Calculations on KCsSe [Pnma, orthorhombic] with r²SCAN+rVV10 shifted to the HSE06 gap yield a n_a(589 nm) of 2.04, a refractive index for 589 nm light polarised parallel to the b-axis of 2.02 and a n (E ∥ c, λ = 589 nm) of 2.04.